DFT results

Within DFT (PBEsol), a kink site on a step edge running along [011] on the (100) face of cubic copper (Cu) (Fm-3m) (from the unreconstructed (11 -2 1) vicinal surface, kink spacing 7.6 Å, terrace width 9.3 Å) is found to have an E_kink(unrelaxed) − E_kink(relaxed) of 16 meV and a total coordination deficit per kink relative to the straight step (r_cut = 3.03 Å) of 1.